Calculated properties

| Compound | Symmetry | Method | Excess enthalpy over a mechanical mixture of P-4m2 K₂NaLiTe₂ and P-4m2 Rb₂NaLiTe₂ [meV per atom] |
|---|---|---|---|
| RbK3Na2Li2Te4 | Fmm2 | r2SCAN | 2.216 |